When ordered Ga₁.₅Al₀.₅O₃ (No. 8) (strained +1.5% in shear between [100] and [010]) is calculated with WC, the mean electron effective mass is 0.26 electron masses.
We ran DFT-PBE on VTi₂HfO₈ (No. 8) (remark: doubtful: the gap is so narrow that the bands may be inverted) and found that its mean electron effective mass is 1.59 electron masses.